optB86b-vdW gives trigonal ordered K1.5Na0.5O (P-3m1, no. 164) (remark: doubtful: it includes the strain energy of another functional's geometry) a ΔE_mix vs. P-3m1 Na2O and P-3m1 K2O of 5.948 meV per atom.
B3PW91 gives trigonal potassium sodium oxide (KNaO) (P3m1, no. 156) (remark: doubtful: the cell and its end members may not have kept one structure) a ΔE_mix vs. P-3m1 Na2O and P-3m1 K2O of 1.829 meV per atom.